Calculated properties

- GaN, Ti interstitial (Ti(i)), charge +1, spin 3/2, about C3v symmetry, nucleus: Ga with 4 N at 1.95 to 1.96 Å, 3.8 Å from the atom with the most spin, mean of 3 alike: r²SCAN on HSE06 geometries (remark: the ground state is unsure; the isotropic part lacks core polarization; in a test radical the isotropic part was over 25% off the all-electron value) A_iso(⁶⁹Ga) 25.2 MHz, axial hyperfine coupling constant b of ⁶⁹Ga (with A∥ = a + 2b) 0.66 MHz